Formula	System	Method	Remark	F Bader charge (ground state) [e]	Final-state Bader charge of F, including the core-hole charge [e]
HfO₂(-111) (monoclinic, fluorinated, F coverage 18.3 nm⁻²)	surface F atom (bonded to Hf; 0.5 Å below the adsorbate-free surface's top heavy atom) beside intact adsorbed HF, adsorbate coverage of 0.76 per nm²	r2SCAN on r2SCAN+rVV10 geometries	the surface is metastable, as it has a lower form; a bond of the surface opens	-0.68	0.04